Simulation summary

r²SCAN+rVV10 run on initially bare Mo(110), after adsorbing 3.6 Br per nm², 0.84 nm² cell (remark: from a provisional projection) finished: mean ICOHP per Br-Mo bond, added Br with 3 Mo neighbors = -1.88 eV, average Br–Mo ICOBI of added Br atoms coordinated to 3 Mo = 0.30